- ZrO₂ on Al₂O₃ (both amorphous), O atom (bonded to 4 Zr at 2.11 to 2.50 Å; 2.1 Å from the defect's centre; 4.4 Å into the amorphous ZrO2 from the interface) at an O vacancy (charge +2; 5.5 Å into the amorphous ZrO2 from the interface) in a stack: PBEsol ΔSCF on HSE06 geometries (remark: atoms' shifts narrowly missed their lab check; one small model of the interface; includes a wider rearrangement of the stack) O 1s XPS peak shift toward higher binding energy from the average position inside the amorphous ZrO₂ before the defect is introduced 0.60 eV, ΔE_init(O 1s) relative to the mean binding energy inside defect-free a-ZrO₂ 0.61 eV, screening contribution to the O 1s binding-energy shift with respect to the average inside the a-ZrO₂ without the defect -0.01 eV
- amorphous In-Zn-O with In:Zn = 1:2, O atom (neighbours Zn at 1.93 Å (which has 4 O), Zn at 1.96 Å (4 O), In at 2.16 Å (6 O), Zn at 2.28 Å (5 O); 3.98 Å from the defect) at an O vacancy (charge 0; the missing O was bonded to 1 In and 3 Zn; nearest metals Zn at 1.5 Å, Zn at 1.7 Å, Zn at 1.8 Å, In at 2.8 Å and In at 2.9 Å): HSE06 ΔSCF on r2SCAN geometries (remark: not checked against measurements; a learned potential made the glass) oxygen 1s core-level binding energy minus its mean value in the film without defects -0.18 eV
- non-crystalline In–Ga–Zn oxide with [In]:[Ga]:[Zn] = 4:1:1, O atom (neighbours Ga at 1.93 Å (which has 4 O), Ga at 2.08 Å (4 O), In at 2.13 Å (6 O), In at 2.21 Å (6 O); 2.58 Å from the defect) at interstitial H (charge -1; as H on metal; nearest metals Ga at 1.6 Å, In at 2.8 Å, In at 3.1 Å, In at 3.3 Å and Ga at 3.3 Å): HSE06 ΔSCF on r2SCAN geometries (remark: not checked against measurements; a learned potential made the glass; usually not the lowest form at this charge; without the cell's charged background, about 0.2 eV higher per unit of positive charge) oxygen 1s core-level binding energy minus its mean value in the film without defects -0.11 eV
- SiO₂(101) (α-cristobalite, single SiOH: 4.9 nm⁻²), O atom (in H2IO3Si; bonded to H and O; accepting an H bond from O, donating an H bond to O) of the adsorbed product of the step O-SiH2I* + O3 → O-SiHI(OOOH)* (earlier: SiH2I2 binds at O-H and loses I as HI), coverage 0.61 per nm²: r2SCAN ΔSCF on r2SCAN+rVV10 geometries (remark: not checked against measurements; the product may have lower forms) chemical shift ΔEb of the oxygen 1s binding energy relative to oxygen bonded to oxygen in O₃ vapour -1.98 eV, ΔBE_initial(O 1s) vs O bonded to O in gas-phase O₃ -0.69 eV, final-state contribution to the O 1s core-level shift relative to O bonded to O in gas-phase O₃ -1.29 eV
- monoclinic HfO2(001) on amorphous SiO2, O atom (bonded to 2 Si at 1.63 Å with an angle of 135°; 4.0 Å from the defect's centre; 4.5 Å into the amorphous SiO2 from the other interface) at interstitial H (charge +1; 6.7 Å into the amorphous SiO2 from the interface) in a stack: PBEsol ΔSCF on HSE06 geometries (remark: atoms' shifts narrowly missed their lab check; one small model of the interface; includes this model's interface dipole) O 1s binding energy shift with respect to the average peak position within the monoclinic HfO₂ without the defect 2.65 eV, initial-state part of the O 1s XPS chemical shift, measured from the mean line position within the monoclinic HfO₂ with the defect absent 1.03 eV, total minus initial-state O 1s binding-energy shift, both referenced to the average inside monoclinic HfO₂ without the defect 1.62 eV
- amorphous In-Ga-Zn oxide (In:Ga:Zn = 3:2:1), O atom (of a hydroxyl; neighbours Ga at 1.95 Å (which has 4 O), In at 2.20 Å (5 O), In at 2.35 Å (6 O); H at 0.990 Å; 0.99 Å from the defect) at interstitial H (charge +1; as a hydroxyl; nearest metals Ga at 2.4 Å, In at 2.5 Å, In at 2.8 Å, In at 2.9 Å and In at 3.0 Å): HSE06 ΔSCF on r2SCAN geometries (remark: a learned potential made the glass; without the cell's charged background, about 0.2 eV higher per unit of positive charge) oxygen 1s core-level binding energy minus its mean value in the film without defects 2.09 eV
- (111)Ge/GeO₂ structure, O atom (bonded to 2 Ge at 1.73 to 1.79 Å with an angle of 136°; 3.6 Å from the defect's centre; 0.5 Å into the amorphous GeO2 from the interface) at a Ge dangling bond (backed by three Ge) (charge 0; spin moment 1 μB; 1.0 Å into the Ge from the interface) in a stack: r2SCAN ΔSCF on HSE06 geometries (remark: atoms' shifts narrowly missed their lab check; one small model of the interface; the mean of any spin-split line) O 1s BE shift vs. the same atom without the defect -0.01 eV
- In₂O₃ in the amorphous phase, O atom (neighbours In at 2.00 Å (which has 5 O), In at 2.08 Å (6 O), In at 2.11 Å (5 O)), defect-free, quenched sample 7: HSE06 ΔSCF on r2SCAN geometries (remark: not checked against measurements; a learned potential made the glass) oxygen 1s core-level binding energy minus its mean value in the film without defects -0.56 eV
- amorphous Ga-Zn-O with Ga:Zn = 1:5, O atom (neighbours Ga at 1.84 Å (which has 4 O), Zn at 1.91 Å (4 O), Zn at 2.02 Å (4 O); 3.53 Å from the defect) at an O vacancy holding one H (charge -1; as H on metal; the missing O was bonded to 4 Zn; nearest metals Zn at 1.6 Å, Zn at 1.8 Å, Zn at 1.8 Å, Zn at 2.5 Å and Zn at 3.4 Å): HSE06 ΔSCF on r2SCAN geometries (remark: not checked against measurements; a learned potential made the glass; metals trap two of the electrons, and in HSE06 such forms are almost never as stable as charge +1; without the cell's charged background, about 0.2 eV higher per unit of positive charge) oxygen 1s core-level binding energy minus its mean value in the film without defects -0.61 eV
- bare Al(111), O atom (bonded to 3 Al of the surface) of reacted Mo(CO)6 (split into C6MoO5 (on Al) and O (on Al)), coverage 0.91 per nm²: RPBE ΔSCF on r2SCAN+rVV10 geometries (remark: not checked against measurements; other products may be lower) core-level shift (CLS) of O 1s, after addition of the surface's pre-adsorption work function, with respect to O bound to C in the free hexacarbonylmolybdenum(0) molecule -4.80 eV
- SiO₂ with an underlying Si₃N₄ layer, O atom (bonded to 3 Si at 1.78 to 1.92 Å; 4.4 Å from the defect's centre; 1.7 Å into the amorphous SiO2 from the interface) at an O vacancy (charge +2; 5.2 Å into the amorphous SiO2 from the interface) in a stack: HSE06 ΔSCF (remark: atoms' shifts narrowly missed their lab check; one small model of the interface; not converged with the cell's size) O 1s XPS peak shift toward higher binding energy from the average position inside the amorphous SiO₂ before the defect is introduced 2.64 eV
- baddeleyite-type HfO₂, calcium substituting for hafnium complexed with sulfur substituting for oxygen, charge 0, on the O site with 3 Hf at 2.04 to 2.14 Å, atom: O with 1 S at 1.70 Å, 2 Hf at 2.11 to 2.44 Å and 1 Ca at 2.24 Å, 1.7 Å from the defect: HSE06 ΔSCF on r2SCAN geometries (remark: such values missed their lab check) O 1s BE shift referenced to the same crystallographic site in the pristine host 1.72 eV, O 1s core-level shift with respect to the site-averaged pristine bulk value 1.46 eV
- amorphous In-Ga-O with In:Ga = 1:1, O atom (neighbours Ga at 1.96 Å (which has 5 O), In at 2.17 Å (5 O), In at 2.19 Å (5 O), In at 2.37 Å (6 O); 2.93 Å from the defect) at interstitial H (charge -1; as H on metal; nearest metals In at 1.7 Å, Ga at 2.7 Å, In at 2.8 Å, Ga at 2.8 Å and Ga at 3.4 Å): HSE06 ΔSCF on r2SCAN geometries (remark: not checked against measurements; a learned potential made the glass; usually not the lowest form at this charge; without the cell's charged background, about 0.2 eV higher per unit of positive charge) oxygen 1s core-level binding energy minus its mean value in the film without defects -0.11 eV
- amorphous SiO2 between TiN(001) electrodes with 1.7 more O per nm², O atom (bonded to 1 Si at 1.62 Å and 1 La at 2.20 Å with an angle of 149°; bonded to the added La; 3.7 Å into the amorphous SiO2 from the electrode's outer plane) at La on Si's site (2.9 Å into the amorphous SiO2 from the electrode's outer plane) in a stack: PBEsol ΔSCF on r2SCAN geometries (remark: atoms' shifts narrowly missed their lab check; one small model of the interface; atoms move off their sites; the shift's zero is unsure by a few tenths of an eV) O 1s binding energy minus its average over sites 3 to 5.5 Å from the metal in amorphous SiO₂ without the defect -1.97 eV, initial-state component of the O 1s CLS vs. the mean line in defect-free a-SiO₂ at 3–5.5 Å from the metal -0.91 eV, O 1s final-state shift relative to the mean line of defect-free amorphous SiO₂ between 3 and 5.5 Å from the metal -1.06 eV
- Y₂O₃(111) (bixbyite, clean surface), O atom (in C5HF6O2; bonded to C, and to Y of the surface) of reacted hexafluoroacetylacetone (enol) (split into C5HF6O2 (on Y) and H (on O)), coverage 0.52 per nm²: r2SCAN ΔSCF on r2SCAN+rVV10 geometries (remark: not checked against measurements; other products may be lower; less sure, as electrons probably drifted into a level that the hole pulls down) core-level O 1s binding-energy shift relative to O bonded to C in gaseous Hhfac -1.53 eV, ΔBE_fs(O 1s) relative to O bonded to C in gas-phase Hhfac -1.43 eV
- amorphous In-Ga-Zn oxide (In:Ga:Zn = 1:3:6), O atom (of those within 4 Å) whose 1s level changes most at an O vacancy holding two H (charge 0): HSE06 ΔSCF on r2SCAN geometries (remark: not checked against measurements; a learned potential made the glass; some sites include a lasting rearrangement of the glass) ΔEB(O 1s) relative to the O average in the defect-free film (mean of 8 sites) 0.13 eV, O 1s BE shift vs. the defect-free film's O mean (lowest of 8 sites) -0.62 eV, highest of 8 site-resolved oxygen 1s binding-energy shifts, with the oxygen mean in the defect-free film taken as zero 0.67 eV, 1-standard-deviation spread of the O 1s XPS chemical shift over 8 sites 0.45 eV
- amorphous HfO2 on amorphous In3GaZn2O8, O atom (bonded to 3 Hf at 2.00 to 2.22 Å; 2.8 Å from the defect's centre; 1.9 Å into the amorphous HfO2 from the interface) at an O vacancy (charge 0; 0.7 Å into the amorphous In3GaZn2O8 from the interface) in a stack: HSE06 ΔSCF (remark: atoms' shifts narrowly missed their lab check; one small model of the interface) O 1s XPS peak shift toward higher binding energy from the average position inside the amorphous HfO₂ before the defect is introduced 0.28 eV
- amorphous In-Zn-O with In:Zn = 1:3, O atom (of a hydroxyl; neighbours Zn at 1.91 Å (which has 4 O), In at 2.16 Å (5 O), In at 2.17 Å (6 O); H at 1.073 Å; 1.07 Å from the defect) at interstitial H (charge +1; as a hydroxyl; nearest metals Zn at 2.4 Å, Zn at 2.5 Å, In at 2.6 Å, In at 2.7 Å and In at 2.7 Å): HSE06 ΔSCF on r2SCAN geometries (remark: a learned potential made the glass; without the cell's charged background, about 0.2 eV higher per unit of positive charge) oxygen 1s core-level binding energy minus its mean value in the film without defects 1.02 eV
- amorphous In-Ga oxide (In:Ga = 1:5), O atom (of a hydroxyl; neighbours Ga at 2.02 Å (which has 5 O), In at 2.11 Å (5 O); H at 0.979 Å; 0.98 Å from the defect) at interstitial H (charge -1; as a hydroxyl; nearest metals Ga at 2.4 Å, Ga at 2.5 Å, In at 2.6 Å, Ga at 3.0 Å and Ga at 3.1 Å): LAK ΔSCF on r2SCAN geometries (remark: a learned potential made the glass; metals trap two of the electrons, and in HSE06 such forms are almost never as stable as charge +1; without the cell's charged background, about 0.2 eV higher per unit of positive charge) oxygen 1s core-level binding energy minus its mean value in the film without defects 0.56 eV
- non-crystalline In–Ga–Zn oxide with [In]:[Ga]:[Zn] = 2:1:2, O atom (neighbours Ga at 1.80 Å (which has 4 O), Ga at 1.89 Å (3 O), Zn at 1.95 Å (5 O); 3.0 Å from the defect) at an O vacancy with one H 3.2 Å away (charge -1; as H on metal; the missing O was bonded to 1 In, 1 Ga and 2 Zn; the metals nearest to the vacant site are Ga at 1.5 Å, In at 1.9 Å, Zn at 2.2 Å, In at 3.0 Å and In at 3.6 Å): LAK ΔSCF on r2SCAN geometries (remark: not checked against measurements; a learned potential made the glass; metals trap two of the electrons, and in HSE06 such forms are almost never as stable as charge +1; without the cell's charged background, about 0.2 eV higher per unit of positive charge) oxygen 1s core-level binding energy minus its mean value in the film without defects -0.13 eV
- SiO2 on Si(001), O atom (bonded to 2 Si at 1.60 to 1.62 Å with an angle of 163°; 2.7 Å from the defect's centre; 3.8 Å into the amorphous SiO2 from the interface) at a Si dangling bond (backed by three O) with added CH3 (charge 0; 2.8 Å into the amorphous SiO2 from the interface) in a stack: r2SCAN ΔSCF on HSE06 geometries (remark: atoms' shifts narrowly missed their lab check; one small model of the interface) O 1s XPS peak shift toward higher binding energy from the average position inside the amorphous SiO₂ before the defect is introduced -0.35 eV
- Ga₂O₃ in the amorphous phase, O atom (of a hydroxyl; neighbours Ga at 1.88 Å (which has 4 O), Ga at 1.96 Å (5 O); H at 0.982 Å; 0.98 Å from the defect) at interstitial H (charge +1; as a hydroxyl; nearest metals Ga at 2.5 Å, Ga at 2.5 Å, Ga at 2.7 Å, Ga at 2.9 Å and Ga at 3.1 Å): LAK ΔSCF on r2SCAN geometries (remark: a learned potential made the glass; without the cell's charged background, about 0.2 eV higher per unit of positive charge) oxygen 1s core-level binding energy minus its mean value in the film without defects 1.72 eV
- non-crystalline In–Ga–Zn oxide with [In]:[Ga]:[Zn] = 1:2:1, O atom (of a hydroxyl; neighbours Ga at 1.93 Å (which has 4 O), Zn at 1.98 Å (4 O), In at 2.43 Å (6 O); H at 0.985 Å; 0.99 Å from the defect) at an O vacancy holding two H (charge +2; as one H on metal and a hydroxyl; the missing O was bonded to 2 Ga and 1 Zn; nearest metals Ga at 1.6 Å, Zn at 2.7 Å, Ga at 2.8 Å, Ga at 2.8 Å and Ga at 3.1 Å): LAK ΔSCF on r2SCAN geometries (remark: a learned potential made the glass; without the cell's charged background, about 0.2 eV higher per unit of positive charge) oxygen 1s core-level binding energy minus its mean value in the film without defects 1.95 eV
- HfO₂ on In₂O₃ (both amorphous), O atom (bonded to 3 In at 2.02 to 2.05 Å; 3.1 Å from the defect's centre; 3.0 Å into the amorphous In2O3 from the interface) at an In vacancy with added 3 H (charge +2; 3.5 Å into the amorphous In2O3 from the interface) in a stack: r2SCAN ΔSCF on HSE06 geometries (remark: atoms' shifts narrowly missed their lab check; one small model of the interface; includes a wider rearrangement of the stack) O 1s XPS peak shift toward higher binding energy from the average position inside the amorphous In₂O₃ before the defect is introduced -0.44 eV
- rhombohedral LaAlO3 (R-3c), Zn on Al's site, charge -1, atom: O with 1 Al at 1.83 Å, 1 Zn at 2.03 Å and 4 La at 2.44 to 2.90 Å, 2.0 Å from the defect: PBEsol ΔSCF on r2SCAN geometries (remark: such values missed their lab check) EB(O 1s) − EB(O 1s, perfect crystal) -0.45 eV
- orthorhombic Hf0.5Zr0.5O2(100) on amorphous SiO2, O atom (bonded to 1 H at 0.96 Å and 1 Si at 1.65 Å with an angle of 115°; bonded to the added H; 1.3 Å into the amorphous SiO2 from the interface) at interstitial H (charge +1; 2.1 Å into the amorphous SiO2 from the interface) in a stack: HSE06 ΔSCF (remark: atoms' shifts narrowly missed their lab check; one small model of the interface; the alloy is an ordered stand-in; includes this model's interface dipole) O 1s BE shift with respect to the mean line of pristine o-Hf₀.₅Zr₀.₅O₂ 2.19 eV
- Al₂O₃ on (0001) GaN, O atom (bonded to 3 Al at 1.73 to 1.86 Å; 2.4 Å from the defect's centre; 3.4 Å into the amorphous Al2O3 from the interface at the N face (000-1) of GaN) at interstitial H (charge -1; 5.2 Å into the amorphous Al2O3 from the interface at the Ga face (0001) of GaN) in a stack: HSE06 ΔSCF (remark: atoms' shifts narrowly missed their lab check; one small model of the interface; the glass has partly ordered; atoms move off their sites) O 1s BE shift vs. the same atom without the defect -0.97 eV
- (001)Si/Si₄O₅N₂ structure, O atom (bonded to 2 Si at 1.62 to 1.65 Å with an angle of 168°; 4.4 Å from the defect's centre; 0.5 Å into the amorphous Si4O5N2 from the interface) at an O vacancy with added H (charge 0; spin moment 1 μB; 0.3 Å into the amorphous Si4O5N2 from the interface) in a stack: PBEsol ΔSCF on HSE06 geometries (remark: atoms' shifts narrowly missed their lab check; one small model of the interface; the mean of any spin-split line) O 1s XPS peak shift toward higher binding energy from the average position inside the amorphous Si₄O₅N₂ before the defect is introduced -0.80 eV
- α-Al2O3 (R-3c), Ga on Al's site next to Ga on Al's site, charge 0, atom: O with 2 Al at 1.85 Å and 2 Ga at 2.05 Å, 2.0 Å from the defect: r2SCAN ΔSCF (remark: such values missed their lab check) EB(O 1s) − EB(O 1s, perfect crystal) -0.28 eV, initial-state contribution to the O 1s core-level shift relative to the perfect crystal 0.04 eV, ΔEB(O 1s) due to final-state effects (vs. the pristine host) -0.32 eV
- Al₂O₃ on In₃GaZn₂O₈ (both amorphous), O atom (bonded to 1 H at 0.99 Å, 1 Al at 1.94 Å and 1 In at 2.27 Å; bonded to the added H; 0.6 Å into the amorphous In3GaZn2O8 from the interface) at an In vacancy with added H (charge 0; 1.7 Å into the amorphous In3GaZn2O8 from the interface) in a stack: PBEsol ΔSCF on HSE06 geometries (remark: atoms' shifts narrowly missed their lab check; one small model of the interface) O 1s XPS peak shift toward higher binding energy from the average position inside the amorphous In₃GaZn₂O₈ before the defect is introduced 0.86 eV, ΔE_init(O 1s) relative to the mean binding energy inside defect-free a-In₃GaZn₂O₈ -0.13 eV, screening contribution to the O 1s binding-energy shift with respect to the average inside the a-In₃GaZn₂O₈ without the defect 0.99 eV
- Al₂O₃ on SiO₂ (both amorphous), O atom (bonded to 1 H at 1.05 Å and 2 Al at 1.77 to 1.81 Å; bonded to the added H; 0.6 Å into the amorphous Al2O3 from the interface) at an O vacancy with added H (charge +3; 0.6 Å into the amorphous Al2O3 from the interface) in a stack: PBEsol ΔSCF on HSE06 geometries (remark: atoms' shifts narrowly missed their lab check; one small model of the interface; includes a wider rearrangement of the stack; atoms move off their sites; the passivant doesn't stay bonded at the defect) O 1s XPS peak shift toward higher binding energy from the average position inside the amorphous Al₂O₃ before the defect is introduced 3.31 eV, ΔE_init(O 1s) relative to the mean binding energy inside defect-free a-Al₂O₃ 2.96 eV, screening contribution to the O 1s binding-energy shift with respect to the average inside the a-Al₂O₃ without the defect 0.35 eV
- (001)Ge/Al₂O₃ structure, O atom (bonded to 2 Al at 1.82 to 1.88 Å and 1 Ge at 1.86 Å; 2.0 Å from the defect's centre; 1.7 Å into the amorphous Al2O3 from the interface) at a Ge dangling bond (backed by three Ge) with added F (charge 0; 0.1 Å into the amorphous Al2O3 from the interface) in a stack: HSE06 ΔSCF (remark: atoms' shifts narrowly missed their lab check; one small model of the interface; includes a wider rearrangement of the stack) O 1s BE shift vs. the same atom without the defect 1.92 eV